a-InGaZnO<sub>4</sub> at a low density of 4.75 g/cm³, Ga atom (bonded to 4 O; 2.33 Å from the defect) at interstitial H (charge -1; as a hydroxyl; nearest metals Ga at 2.3 Å, In at 2.6 Å, Zn at 3.0 Å, Ga at 3.1 Å and In at 3.1 Å) by LAK on r²SCAN geometries (remark: such values missed their lab check; a learned potential made the glass; metals trap two of the electrons, and in HSE06 such forms are almost never as stable as charge +1) -> ⁷¹Ga quadrupolar coupling constant C_Q 7.2 MHz